DFT results

ordered Mg₀.₈Zn₀.₂Te [R3m, No. 160] (temperature: 300, grain: 1) was studied in Boltzmann equation in r2SCAN+rVV10, where its average lattice thermal conductivity at 300 K from the Boltzmann transport equation with r2SCAN equals 8.58 W/m-K, its lowest principal lattice thermal conductivity at 300 K from the phonon Boltzmann equation with r2SCAN force constants equals 7.61 W/m-K, its anisotropy factor κ_lat(max)/κ_lat(min) at T = 300 K from the BTE with the r2SCAN meta-GGA equals 1.19, its ⟨Γ/ω⟩ (phonon BTE, r2SCAN, 300 K) equals 0.90 %, its off-diagonal share of the lattice thermal conductivity at 300 K from r2SCAN Boltzmann transport equals 1.23 % and its average lattice thermal conductivity at 300 K for a grain size of 1 nm (BTE, r2SCAN) equals 0.362 W/m-K. SNAS (Sr₃Al₃NbSi₂O₁₄) (temperature: 300) was studied in Boltzmann equation in r2SCAN, where its average lattice thermal conductivity at 300 K from the Boltzmann transport equation with r2SCAN equals 2.67 W/m-K, its lowest principal lattice thermal conductivity at 300 K from the phonon Boltzmann equation with r2SCAN force constants equals 2.28 W/m-K, its anisotropy factor κ_lat(max)/κ_lat(min) at T = 300 K from the BTE with the r2SCAN meta-GGA equals 1.51, its average frequency-normalised phonon broadening at 300 K at the r2SCAN level equals 2.2 % and its off-diagonal share of the lattice thermal conductivity at 300 K from r2SCAN Boltzmann transport equals 21.00 %.